Calculated properties

## InGaZnO4 [P2/m], Li on Zn's site next to interstitial H, Ga and Zn ordered in rows, charge +1, spin 1/2, about C1 symmetry, nucleus: Li with 1 H at 1.82 Å and 5 O at 1.85 to 2.21 Å, part of the defect, 2.01 Å from the atom with the most spin
HSE06 results
isotropic HFCC of ⁷Li: -3.15 MHz
anisotropic ⁷Li hyperfine constant b (A∥ = a + 2b): 2.47 MHz
⁷Li quadrupole coupling constant (QCC): -0.20 MHz
nuclear quadrupole coupling asymmetry η: 0.44
Voronoi spin population of the atom: -0.005 electrons
p-projected spin magnetization within the atom's PAW sphere: -0.001 electrons